When the gas-phase silylation Ir(CH2CHCHCH2)Cp + SiH4 → Ir(CH2CHCHCH2)(SiH3) + CpH is calculated with transition-state theory with Eckart tunneling on r²SCAN-D4//ωB97X-D3(BJ) (remark: not checked against measurements; in ωB97M-V at 300 °C it's limited by the products' separation, so only an upper bound), the log10 k$_{HPL}$ at 100 °C (k in cm³/molecule/s) is -32.9, the log10 k$_{HPL}$ at 200 °C (k in cm³/molecule/s) is -27.2, the log10 k$_{HPL}$ at 300 °C (k in cm³/molecule/s) is -23.6 and the log10 k$_{HPL}$ at 400 °C (k in cm³/molecule/s) is -21.2. We ran transition-state theory with Eckart tunneling on ωB97M-V//ωB97X-D3(BJ) on the gas-phase ligand exchange NbBr5 + AlH3 → NbHBr4 + AlH2Br (remark: not checked against measurements; in ωB97M-V at 300 °C it's limited by collisions, so only an upper bound; overstated, as the saddle lies below the reactants) and found that its log10 k$_{HPL}$ at 100 °C (k in cm³/molecule/s) is -9.4, its log10 k$_{HPL}$ at 200 °C (k in cm³/molecule/s) is -9.3, its log10 k$_{HPL}$ at 300 °C (k in cm³/molecule/s) is -9.3 and its log10 k$_{HPL}$ at 400 °C (k in cm³/molecule/s) is -9.3. We ran transition-state theory with Eckart tunneling on r²SCAN-D4//ωB97X-D3(BJ) on the ligand redistribution Al(CH$_{3}$)$_{2}$Cl(g) + Si$_{2}$H$_{6}$(g) → AlH(CH$_{3}$)$_{2}$(g) + SiH$_{3}$SiH$_{2}$Cl(g) (remark: not checked against measurements) and found that its log10 k$_{HPL}$ at 100 °C (k in cm³/molecule/s) is -24.9, its log10 k$_{HPL}$ at 200 °C (k in cm³/molecule/s) is -22.7, its log10 k$_{HPL}$ at 300 °C (k in cm³/molecule/s) is -21.2 and its log10 k$_{HPL}$ at 400 °C (k in cm³/molecule/s) is -20.2. We ran transition-state theory with Eckart tunneling on PW6B95-D3(BJ)//ωB97X-D3(BJ) on the gas-phase protolysis MoCp(CO)2(NO) + HI → MoI(CO)2(NO) + CpH (remark: the same calculation in ωB97M-V missed its lab check on rates) and found that its log10 k$_{HPL}$ at 100 °C (k in cm³/molecule/s) is -27.2, its log10 k$_{HPL}$ at 200 °C (k in cm³/molecule/s) is -24.5, its log10 k$_{HPL}$ at 300 °C (k in cm³/molecule/s) is -22.7 and its log10 k$_{HPL}$ at 400 °C (k in cm³/molecule/s) is -21.4. We ran transition-state theory with Eckart tunneling on PBE0-D3(BJ)//ωB97X-D3(BJ) (ωB97X-V for some structures) on the gas-phase ligand exchange WF6 + BH3 → WHF5 + BH2F (remark: not checked against measurements) and found that its log10 k$_{HPL}$ at 100 °C (k in cm³/molecule/s) is -16.6, its log10 k$_{HPL}$ at 200 °C (k in cm³/molecule/s) is -15.8, its log10 k$_{HPL}$ at 300 °C (k in cm³/molecule/s) is -15.2 and its log10 k$_{HPL}$ at 400 °C (k in cm³/molecule/s) is -14.7. We ran transition-state theory with Eckart tunneling on PBE0-D3(BJ)//ωB97X-D3(BJ) on the gas-phase ligand exchange Cu(iPr-amd) + Al(CH3)3 → Cu(CH3) + Al(iPr-amd)(CH3)2 (iPr-amd: N,N'-diisopropylacetamidinate) (remark: not checked against measurements; in ωB97M-V at 300 °C it's limited by collisions, so only an upper bound; overstated, as the saddle lies below the reactants) and found that its log10 k$_{HPL}$ at 100 °C (k in cm³/molecule/s) is -9.5, its log10 k$_{HPL}$ at 200 °C (k in cm³/molecule/s) is -9.5, its log10 k$_{HPL}$ at 300 °C (k in cm³/molecule/s) is -9.4 and its log10 k$_{HPL}$ at 400 °C (k in cm³/molecule/s) is -9.4. When the gas-phase reaction HfCp2Cl2 + SiH(OSiH3)3 → Hf(Si(OSiH3)3)Cp2Cl + HCl (second reactant: a molecular model of a hydride; surface modeled: silica) is calculated with transition-state theory with Eckart tunneling on PW6B95-D3(BJ)//ωB97X-D3(BJ) (remark: not checked against measurements), the log10 k$_{HPL}$ at 100 °C (k in cm³/molecule/s) is -42.4, the log10 k$_{HPL}$ at 200 °C (k in cm³/molecule/s) is -37.0, the log10 k$_{HPL}$ at 300 °C (k in cm³/molecule/s) is -33.4 and the log10 k$_{HPL}$ at 400 °C (k in cm³/molecule/s) is -30.8. When gas-phase H2O activation by RhCl(PF3)2 through oxidative addition to yield RhH(OH)Cl(PF3)2 is calculated with transition-state theory with Eckart tunneling on PW6B95-D3(BJ)//ωB97X-D3(BJ) (remark: the same calculation in ωB97M-V missed its lab check on rates; may be far slower at low pressure), the log10 k$_{HPL}$ at 100 °C (k in cm³/molecule/s) is -24.4, the log10 k$_{HPL}$ at 200 °C (k in cm³/molecule/s) is -22.1, the log10 k$_{HPL}$ at 300 °C (k in cm³/molecule/s) is -20.6 and the log10 k$_{HPL}$ at 400 °C (k in cm³/molecule/s) is -19.5. When H + SiCl(CH$_{3}$)$_{3}$ → H$_{2}$ + SiCl(CH$_{2}$)(CH$_{3}$)$_{2}$ (abstraction, gas phase) is calculated with transition-state theory with Eckart tunneling on r²SCAN-D4//ωB97X-D3(BJ), the log10 k$_{HPL}$ at 100 °C (k in cm³/molecule/s) is -11.8, the log10 k$_{HPL}$ at 200 °C (k in cm³/molecule/s) is -11.6, the log10 k$_{HPL}$ at 300 °C (k in cm³/molecule/s) is -11.3 and the log10 k$_{HPL}$ at 400 °C (k in cm³/molecule/s) is -11.2. When the gas-phase silylation Rh(C2H4)2(acac) + SiH4 → Rh(C2H4)2(SiH3) + Hacac (Hacac: acetylacetone (enol), acac: acetylacetonate) is calculated with transition-state theory with Eckart tunneling on PW6B95-D3(BJ)//ωB97X-D3(BJ) (remark: not checked against measurements), the log10 k$_{HPL}$ at 100 °C (k in cm³/molecule/s) is -26.7, the log10 k$_{HPL}$ at 200 °C (k in cm³/molecule/s) is -23.6, the log10 k$_{HPL}$ at 300 °C (k in cm³/molecule/s) is -21.5 and the log10 k$_{HPL}$ at 400 °C (k in cm³/molecule/s) is -20.0. We ran transition-state theory with Eckart tunneling on ωB97M-V//ωB97X-D3(BJ) on the gas-phase ligand exchange BCl3 + BH3 → BHCl2 + BH2Cl (remark: not checked against measurements; overstated, as the saddle lies below the reactants) and found that its log10 k$_{HPL}$ at 100 °C (k in cm³/molecule/s) is -12.3, its log10 k$_{HPL}$ at 200 °C (k in cm³/molecule/s) is -12.4, its log10 k$_{HPL}$ at 300 °C (k in cm³/molecule/s) is -12.4 and its log10 k$_{HPL}$ at 400 °C (k in cm³/molecule/s) is -12.4. When HfCl$_{4}$ + HI → HfCl$_{3}$I + HCl (gas-phase protonolysis) is calculated with transition-state theory with Eckart tunneling on PBE0-D3(BJ)//ωB97X-D3(BJ) (remark: the same calculation in ωB97M-V missed its lab check on rates), the log10 k$_{HPL}$ at 100 °C (k in cm³/molecule/s) is -16.4, the log10 k$_{HPL}$ at 200 °C (k in cm³/molecule/s) is -15.6, the log10 k$_{HPL}$ at 300 °C (k in cm³/molecule/s) is -15.0 and the log10 k$_{HPL}$ at 400 °C (k in cm³/molecule/s) is -14.6. When the gas-phase reaction HfCpCl3 + Si(NH2)4 → Hf(NH2)Cl3 + Si(NH2)3(cyclo[CHCHCHCHCH]) (second reactant: a molecular model of an amino group; surface modeled: silicon nitride) is calculated with transition-state theory with Eckart tunneling on PBE0-D3(BJ)//ωB97X-D3(BJ) (remark: not checked against measurements; another of the model's groups binds in the highest saddle, which may lie too low), the log10 k$_{HPL}$ at 100 °C (k in cm³/molecule/s) is -28.5, the log10 k$_{HPL}$ at 200 °C (k in cm³/molecule/s) is -26.1, the log10 k$_{HPL}$ at 300 °C (k in cm³/molecule/s) is -24.5 and the log10 k$_{HPL}$ at 400 °C (k in cm³/molecule/s) is -23.3. When H + TaF$_{5}$ → HF + TaF$_{4}$ (abstraction, gas phase) is calculated with transition-state theory with Eckart tunneling on r²SCAN-D4//ωB97X-D3(BJ) (remark: not checked against measurements; strong spin-orbit coupling is left out), the log10 k$_{HPL}$ at 100 °C (k in cm³/molecule/s) is -18.0, the log10 k$_{HPL}$ at 200 °C (k in cm³/molecule/s) is -16.4, the log10 k$_{HPL}$ at 300 °C (k in cm³/molecule/s) is -15.3 and the log10 k$_{HPL}$ at 400 °C (k in cm³/molecule/s) is -14.6. We ran transition-state theory with Eckart tunneling on PW6B95-D3(BJ)//ωB97X-D3(BJ) on MoCl$_{5}$ + CH$_{3}$OH → Mo(CH$_{3}$O)Cl$_{4}$ + HCl (gas-phase protonolysis) (remark: the same calculation in ωB97M-V missed its lab check on rates) and found that its log10 k$_{HPL}$ at 100 °C (k in cm³/molecule/s) is -15.4, its log10 k$_{HPL}$ at 200 °C (k in cm³/molecule/s) is -15.2, its log10 k$_{HPL}$ at 300 °C (k in cm³/molecule/s) is -15.0 and its log10 k$_{HPL}$ at 400 °C (k in cm³/molecule/s) is -14.9. When the gas-phase abstraction MoOCl3 + H → MoOCl2 + HCl is calculated with transition-state theory with Eckart tunneling on PBE0-D3(BJ)//ωB97X-D3(BJ) (remark: not checked against measurements), the log10 k$_{HPL}$ at 100 °C (k in cm³/molecule/s) is -11.8, the log10 k$_{HPL}$ at 200 °C (k in cm³/molecule/s) is -11.6, the log10 k$_{HPL}$ at 300 °C (k in cm³/molecule/s) is -11.3 and the log10 k$_{HPL}$ at 400 °C (k in cm³/molecule/s) is -11.2. When the gas-phase ligand exchange Ti(N(CH3)2)4 + BH3 → TiH(N(CH3)2)3 + BH2N(CH3)2 is calculated with transition-state theory with Eckart tunneling on ωB97M-V//ωB97X-D3(BJ) (remark: not checked against measurements; in ωB97M-V at 300 °C it's limited by collisions, so only an upper bound; overstated, as the saddle lies below the reactants), the log10 k$_{HPL}$ at 100 °C (k in cm³/molecule/s) is -9.2, the log10 k$_{HPL}$ at 200 °C (k in cm³/molecule/s) is -9.2, the log10 k$_{HPL}$ at 300 °C (k in cm³/molecule/s) is -9.1 and the log10 k$_{HPL}$ at 400 °C (k in cm³/molecule/s) is -9.1. When the gas-phase oxidative addition Ir(acac)(CO) + N2H4 → Ir(acac)(NH2)2(CO) (acac: acetylacetonate) is calculated with transition-state theory with Eckart tunneling on ωB97M-V//ωB97X-D3(BJ) (remark: this method missed its lab check on rates; spin-contaminated; may be far slower at low pressure), the log10 k$_{HPL}$ at 100 °C (k in cm³/molecule/s) is -16.3, the log10 k$_{HPL}$ at 200 °C (k in cm³/molecule/s) is -15.9, the log10 k$_{HPL}$ at 300 °C (k in cm³/molecule/s) is -15.6 and the log10 k$_{HPL}$ at 400 °C (k in cm³/molecule/s) is -15.4. When gas-phase CH4 activation by PtCl2(CO) through oxidative addition to yield PtH(CH3)Cl2(CO) is calculated with transition-state theory with Eckart tunneling on PBE0-D3(BJ)//ωB97X-D3(BJ) (remark: the same calculation in ωB97M-V missed its lab check on rates; may be far slower at low pressure), the log10 k$_{HPL}$ at 100 °C (k in cm³/molecule/s) is -20.0, the log10 k$_{HPL}$ at 200 °C (k in cm³/molecule/s) is -18.5, the log10 k$_{HPL}$ at 300 °C (k in cm³/molecule/s) is -17.4 and the log10 k$_{HPL}$ at 400 °C (k in cm³/molecule/s) is -16.6. We ran transition-state theory with Eckart tunneling on ωB97M-V//ωB97X-D3(BJ) on the gas-phase reaction HfCp2Cl2 + Si(OH)2(OSiH3)2 → Hf(OSi(OH)(OSiH3)2)CpCl2 + CpH (second reactant: a molecular model of a geminal silanol; surface modeled: silica) (remark: not checked against measurements) and found that its log10 k$_{HPL}$ at 100 °C (k in cm³/molecule/s) is -23.1, its log10 k$_{HPL}$ at 200 °C (k in cm³/molecule/s) is -22.0, its log10 k$_{HPL}$ at 300 °C (k in cm³/molecule/s) is -21.2 and its log10 k$_{HPL}$ at 400 °C (k in cm³/molecule/s) is -20.7. We ran transition-state theory with Eckart tunneling on PBE0-D3(BJ)//ωB97X-D3(BJ) on the gas-phase abstraction Ni(tmeda)Cl2 + H → Ni(CH3N(CH2)CH2CH2N(CH3)CH3)Cl2 + H2 (tmeda: tetramethylethylenediamine) (remark: not checked against measurements; spin-contaminated) and found that its log10 k$_{HPL}$ at 100 °C (k in cm³/molecule/s) is -16.9, its log10 k$_{HPL}$ at 200 °C (k in cm³/molecule/s) is -15.9, its log10 k$_{HPL}$ at 300 °C (k in cm³/molecule/s) is -15.2 and its log10 k$_{HPL}$ at 400 °C (k in cm³/molecule/s) is -14.7. We ran transition-state theory with Eckart tunneling on r²SCAN-D4//ωB97X-D3(BJ) on the gas-phase abstraction Ir(acac)(cod) + OH → Ir(CH3C(O)CHC(CH2)O)(cod) + H2O (acac: acetylacetonate, cod: 1,5-cyclooctadiene) (remark: not checked against measurements; part of the path wasn't followed, so the barrier may be higher; overstated, as the saddle lies below the reactants) and found that its log10 k$_{HPL}$ at 100 °C (k in cm³/molecule/s) is -9.3, its log10 k$_{HPL}$ at 200 °C (k in cm³/molecule/s) is -9.5, its log10 k$_{HPL}$ at 300 °C (k in cm³/molecule/s) is -10.0 and its log10 k$_{HPL}$ at 400 °C (k in cm³/molecule/s) is -10.5. We ran transition-state theory with Eckart tunneling on PW6B95-D3(BJ)//ωB97X-D3(BJ) on the gas-phase ligand exchange Cu(Me-amd) + AlH3 → CuH + AlH2(Me-amd) (Me-amd: N,N'-dimethylacetamidinate) (remark: not checked against measurements; in ωB97M-V at 300 °C it's limited by collisions, so only an upper bound; overstated, as the saddle lies below the reactants; the pair may be trapped as a complex) and found that its log10 k$_{HPL}$ at 100 °C (k in cm³/molecule/s) is -9.4, its log10 k$_{HPL}$ at 200 °C (k in cm³/molecule/s) is -9.3, its log10 k$_{HPL}$ at 300 °C (k in cm³/molecule/s) is -9.3 and its log10 k$_{HPL}$ at 400 °C (k in cm³/molecule/s) is -9.2. When the gas-phase oxidative addition Ru(C2H5)Cp(CO) + CH4 → RuH(C2H5)(CH3)Cp(CO) is calculated with transition-state theory with Eckart tunneling on ωB97M-V//ωB97X-D3(BJ) (remark: this method missed its lab check on rates; a lower saddle may exist; may be far slower at low pressure), the log10 k$_{HPL}$ at 100 °C (k in cm³/molecule/s) is -23.8, the log10 k$_{HPL}$ at 200 °C (k in cm³/molecule/s) is -21.5, the log10 k$_{HPL}$ at 300 °C (k in cm³/molecule/s) is -20.0 and the log10 k$_{HPL}$ at 400 °C (k in cm³/molecule/s) is -18.9. We ran transition-state theory with Eckart tunneling on PBE0-D3(BJ)//ωB97X-D3(BJ) on the gas-phase reaction Mo(N(CH3)2)4 + cyclo[CH2SiH2CH2SiH2] → Mo(CH2SiH2CH2SiH2N(CH3)2)(N(CH3)2)3 (second reactant: a molecular model of a carbosilane ring of two Si; surface modeled: a low-k organosilicate) (remark: not checked against measurements; another of the model's groups binds in the highest saddle, which may lie too low) and found that its log10 k$_{HPL}$ at 100 °C (k in cm³/molecule/s) is -25.5, its log10 k$_{HPL}$ at 200 °C (k in cm³/molecule/s) is -23.6, its log10 k$_{HPL}$ at 300 °C (k in cm³/molecule/s) is -22.3 and its log10 k$_{HPL}$ at 400 °C (k in cm³/molecule/s) is -21.3. When the gas-phase reaction Hf(CH3)2Cp2 + Si(OH)(OSiH3)3 → Hf(OSi(OSiH3)3)(CH3)Cp2 + CH4 (second reactant: a molecular model of a lone silanol; surface modeled: silica) is calculated with transition-state theory with Eckart tunneling on ωB97M-V//ωB97X-D3(BJ) (remark: not checked against measurements; overstated, as the saddle lies below the reactants), the log10 k$_{HPL}$ at 100 °C (k in cm³/molecule/s) is -19.0, the log10 k$_{HPL}$ at 200 °C (k in cm³/molecule/s) is -18.8, the log10 k$_{HPL}$ at 300 °C (k in cm³/molecule/s) is -18.7 and the log10 k$_{HPL}$ at 400 °C (k in cm³/molecule/s) is -18.7. When the gas-phase ligand exchange In(CH3)3 + SiH2I2 → In(CH3)2I + SiH2ICH3 is calculated with transition-state theory with Eckart tunneling on PW6B95-D3(BJ)//ωB97X-D3(BJ) (remark: not checked against measurements), the log10 k$_{HPL}$ at 100 °C (k in cm³/molecule/s) is -24.6, the log10 k$_{HPL}$ at 200 °C (k in cm³/molecule/s) is -22.7, the log10 k$_{HPL}$ at 300 °C (k in cm³/molecule/s) is -21.5 and the log10 k$_{HPL}$ at 400 °C (k in cm³/molecule/s) is -20.6. When the vapor-phase conversion of SiH$_{3}$N(CH$_{3}$)$_{2}$ and NH$_{2}$ into SiH$_{2}$N(CH$_{3}$)$_{2}$ and NH$_{3}$ by an abstraction mechanism is calculated with transition-state theory with Eckart tunneling on CCSD(T)//ωB97X-D3(BJ) (remark: this method's rates of abstraction were about tenfold off measurements), the log10 k$_{HPL}$ at 100 °C (k in cm³/molecule/s) is -15.6, the log10 k$_{HPL}$ at 200 °C (k in cm³/molecule/s) is -15.0, the log10 k$_{HPL}$ at 300 °C (k in cm³/molecule/s) is -14.7 and the log10 k$_{HPL}$ at 400 °C (k in cm³/molecule/s) is -14.4. We ran transition-state theory with Eckart tunneling on PBE0-D3(BJ)//ωB97X-D3(BJ) on the gas-phase abstraction Mo(PhEt)2 + H → Mo(cyclo[C(CH2CH2)CHCHCHCHCH])(PhEt) + H2 (PhEt: ethylbenzene) (remark: not checked against measurements) and found that its log10 k$_{HPL}$ at 100 °C (k in cm³/molecule/s) is -15.0, its log10 k$_{HPL}$ at 200 °C (k in cm³/molecule/s) is -14.0, its log10 k$_{HPL}$ at 300 °C (k in cm³/molecule/s) is -13.4 and its log10 k$_{HPL}$ at 400 °C (k in cm³/molecule/s) is -12.9. When the gas-phase reaction NH3 + cyclo[OSiH2OSiH2OSiH2] → NH2SiH2OSiH2OSiH2OH (second reactant: a molecular model of a siloxane ring of three Si; surface modeled: silica) is calculated with transition-state theory with Eckart tunneling on CCSD(T)//ωB97X-D3(BJ) (remark: not checked against measurements), the log10 k$_{HPL}$ at 100 °C (k in cm³/molecule/s) is -30.5, the log10 k$_{HPL}$ at 200 °C (k in cm³/molecule/s) is -26.8, the log10 k$_{HPL}$ at 300 °C (k in cm³/molecule/s) is -24.3 and the log10 k$_{HPL}$ at 400 °C (k in cm³/molecule/s) is -22.5. When the gas-phase ligand exchange SiH3N(CH3)2 + Al(CH3)3 → SiH3CH3 + Al(N(CH3)2)(CH3)2 is calculated with transition-state theory with Eckart tunneling on PW6B95-D3(BJ)//ωB97X-D3(BJ) (remark: not checked against measurements; overstated, as the saddle lies below the reactants), the log10 k$_{HPL}$ at 100 °C (k in cm³/molecule/s) is -17.6, the log10 k$_{HPL}$ at 200 °C (k in cm³/molecule/s) is -17.3, the log10 k$_{HPL}$ at 300 °C (k in cm³/molecule/s) is -17.1 and the log10 k$_{HPL}$ at 400 °C (k in cm³/molecule/s) is -16.8. When the gas-phase abstraction TiF4 + H → TiF3 + HF is calculated with transition-state theory with Eckart tunneling on CCSD(T)//ωB97X-D3(BJ) (remark: not checked against measurements; its basis overbinds saddles with such heavy atoms, so the barrier is probably too low), the log10 k$_{HPL}$ at 100 °C (k in cm³/molecule/s) is -22.4, the log10 k$_{HPL}$ at 200 °C (k in cm³/molecule/s) is -19.8, the log10 k$_{HPL}$ at 300 °C (k in cm³/molecule/s) is -18.0 and the log10 k$_{HPL}$ at 400 °C (k in cm³/molecule/s) is -16.8.